DFT results

At the r2SCAN-D4//ωB97X-D3(BJ) level, the gas-phase dissociative ionization e⁻ + Co(acac)(C4H6) → Co(C4H6)⁺ + acac + 2 e⁻ (acac: acetylacetonato, ligand: butadiene) (remark: not checked against measurements) shows a thermochemical threshold energy at 0 K of 11.08 eV.

At the PBEsol on rescaled r2SCAN geometries level, a B interstitial (B_i) in AlCTa2 (space group P63/mmc) (energetically preferred kick-out site, B on the C site with the C atom pushed off-lattice, B coordinated by 6 Ta, B2H6 as B source, H2 as by-product) (remark: not checked against measurements; the lowest interstitial has a host atom off its site, which may take a high barrier to reach; in the undisturbed crystal it would dissolve less, bind to vacancies more strongly and perhaps move faster) shows a solution energy (without zero-point energy) of 1.23 eV and a solution energy (with zero-point energy from r2SCAN) of 0.93 eV.

At the r²SCAN level, a Zn atom (bonded to 4 O; 3.06 Å from the defect) at interstitial H (charge +1; as a hydroxyl; nearest metals Ga at 2.4 Å, Ga at 2.4 Å, Zn at 2.4 Å, Ga at 2.8 Å and Zn at 3.1 Å) in amorphous In-Ga-Zn oxide (In:Ga:Zn = 1:4:1) (remark: not checked against measurements; a learned potential made the glass; without the cell's charged background, about 0.2 eV higher per unit of positive charge; with the core hole its sign may differ) shows an initial-state Zn 1s binding-energy shift (relative to its element's mean in the defect-free film) of 0.12 eV and an initial-state Zn 1s binding-energy shift (relative to the same atom without the defect) of 0.07 eV.

At the RPBE on r2SCAN+rVV10 geometries level, one Zr atom on a free-standing octahedral (1T) SnS2 monolayer missing one S atom from the upper face and a nearest S atom from the lower face (remark: the same calculation in r2SCAN+rVV10 missed its lab check; a lower state that displaces an atom of the sheet isn't counted) shows a binding energy (at its deepest site, against the free atom, positive if bound) of 6.87 eV and an energy relative to an adatom on the pristine sheet (at its deepest site) of -0.90 eV.

According to LAK on r2SCAN geometries, an O atom (bonded to 3 In and 1 Ga; 2.36 Å from the defect) at an O vacancy holding two H (charge +2; as one H on metal and a hydroxyl; the missing O was bonded to 2 In and 1 Ga; nearest metals Ga at 1.9 Å, In at 2.2 Å, In at 2.2 Å, In at 3.4 Å and In at 3.7 Å) in a-InGaO (In:Ga = 2:1) (remark: such values missed their lab check; a learned potential made the glass) has a quadrupole coupling C_Q of ¹⁷O of 2.05 MHz.

At the DD-r2SCAN level, a H interstitial neighboring a vanadium substitutional on Si in 4H-carborundum (space group P63mc) (hexagonal Si site, spin moment 2 μB in charge state 0 and 1 μB in charge state -1, metastable in charge state 0) (remark: a lower electronic state was found; other motions may carry the capture; the carrier moves to other atoms on the way, and a lower barrier may exist; one vibration describes it poorly; such barriers missed their lab check, and real ones can be far lower) shows a Marcus capture barrier (hole capture at charge -1) of 0.04 eV.

At the r2SCAN+rVV10//rev-vdW-DF2 level, the reaction HCHO* → CH2* + O* on Ir(100) (remark: not checked against measurements) shows a reaction energy (each species adsorbed separately) of -0.18 eV.

According to r2SCAN+rVV10, the reaction Al(CH3)3(g) → Al(CH3)2* + CH3* (dissociative adsorption; Al(CH3)2 goes to the N atom and CH3 to the In atom) at two top atoms that face each other across a trough (bare In and bare N) on unpassivated clean InN(10-10) surface (1.61 nm² supercell) has a Al-N distance at the transition state (a bond that the reaction forms) of 1.87 Å, a C-In distance at the transition state (a bond that the reaction forms) of 2.26 Å, a Al-C distance at the transition state (a bond that the reaction breaks) of 2.40 Å and a lower bound on the transition state's imaginary frequency of 41 cm-1.

At the DD-PBE0 on HSE06 geometries level, the O self-interstitial neighboring a Zr substitutional on Y (O_i–Zr_Y) in bixbyite yttrium(III) oxide (charge 0, spin 1/2, on the Y site with 6 O at a mean 2.28 Å, about C1 symmetry, nucleus: Y with 7 O at 2.23 to 2.52 Å, 2.52 Å from the atom with the most spin) (remark: this charge is never the stable one; the isotropic part lacks core polarization) shows an isotropic ⁸⁹Y hyperfine coupling a of -0.54 MHz and an axial ⁸⁹Y hyperfine coupling b (A∥ = a + 2b) of -1.43 MHz.

According to RPBE//rev-vdW-DF2, CH2C(CH2)NH* → CH2C(CH2)N* + H* on Hf/N-terminated HfN(100) has an activation barrier from the adsorbed reactant of 1.62 eV.

According to ωB97M-V//ωB97X-D3(BJ), the gas-phase dissociation Pd(NH2)(acac)⁻ → Pd(NH2) + acac⁻ (acac: acetylacetonato) (remark: not checked against measurements) has a dissociation energy at 0 K of 1.67 eV.

According to harmonic transition-state theory on rev-vdW-DF2, the reaction Mo(CH2CHCH2)Cp(CO)2* → MoCp(CO)2* + CH2CHCH2* on Mo(321) (remark: this method missed its lab check on barriers; an adsorbate's ring lies on the surface, and has nearly left its metal; DFT didn't follow the whole path) has a log10 of the forward rate constant in s⁻¹ (200 °C) of 6.8, a log10 of the forward rate constant in s⁻¹ (300 °C) of 7.9 and a log10 of the forward rate constant in s⁻¹ (400 °C) of 8.7.

At the ωB97M-V//ωB97X-D3(BJ) level, gaseous Y(allyl)2 (name: bis(allyl)yttrium) (remark: not checked against measurements) shows an adiabatic ionization energy of 4.97 eV.

According to r2SCAN+rVV10 + SOC, Nb on W's site beside P on Se's site in free-standing monolayer 2H-WSe2 (remark: such values missed their lab check) has a transition level above valence band (-1/-2) of 1.26 eV, a transition level below conduction band (-1/-2) of 0.15 eV and a transition level relative to the vacuum level (-1/-2) of -3.82 eV.

According to r2SCAN+rVV10, the etch step *PdBr + *Br → PdBr2(g) (the Pd is an adatom, and takes Br from the terrace) on Pd(111) at a terrace loading of 3.8 Br/nm² (1.05 nm² supercell) (remark: r2SCAN+rVV10's magnetism here may be an artefact; the open-shell product is less sure) has a zero-point correction to the reaction energy (to the separated products) of -0.02 eV.

According to r2SCAN ΔSCF on r2SCAN+rVV10 geometries, a C atom (in C8H24N4Ta; bonded to 3 H and N; one of 7 alike) of reacted Ta(NMe2)5 (split into C8H24N4Ta (on Si and Ti) and C2H6N (on Ti)) on pristine (001) facet of C54-type TiSi2 (surface concentration Γ = 0.64 nm⁻²) (remark: not checked against measurements; the thin slab distorts; the surface is metastable, as it has a lower form; other products may be lower) has a core-level C 1s binding-energy shift (relative to C bonded to 3 H and N in gaseous Ta(NMe2)5, after adding the adsorbate-free surface's work function) of -1.33 eV and an initial-state part of the C 1s shift (relative to C bonded to 3 H and N in gaseous Ta(NMe2)5, after adding the adsorbate-free surface's work function) of 0.58 eV.